DFT results

## Ba5Rh2Au (Fmmm), neutral Rh vacancy (site 2 of 2), 32-atom cell, from the pure elements
r2SCAN+SOC results
remark: doubtful: it includes the strain energy of another functional's geometry
energy of formation: 0.65 eV

## trigonal NbZrCGe (P-3m1)
hybrid DFT (HSE06) results
density of states within about 0.2 eV of the Fermi energy: 0.300 states/eV per atom

## SrRu2SiP (I4mm), (100) surface, 4.1 Å film
DFT (r2SCAN) results
specific surface energy: 1.81 J m-2

## tetragonal Al7MgSr2 (P-4m2)
MS-PBEl results
density of states within about 0.4 eV of the Fermi energy: 0.235 states/eV per atom

## hexagonal Nb3Ta2CN4 (P-6m2), Zr replacing Nb (Zr_Nb) (site 2 of 2), substitution level 1/12
hybrid DFT (HSE06) results
density of states within about 0.4 eV of the Fermi energy: 0.305 states/eV per atom

## trigonal SnIr (P-3m1), W replacing Sn (W_Sn), substitution level 1/18
DFT-LDA results
remark: doubtful: it includes the strain energy of another functional's geometry
substitution energy: 0.85 eV

## rhombohedral Ga4InN2As3 (R3m), (11-20) slab, 5.6 Å thin film
N12 results
remark: doubtful: the cell's symmetry or starting geometry may have kept it from a lower structure
VBM depth below vacuum: 4.65 eV

## trigonal CuNiBa6 (P-31c), Au replacing Ni (Au_Ni), substitution level 1/4
r2SCAN+rVV10 results
density of states within about 0.4 eV of the Fermi energy: 0.951 states/eV per atom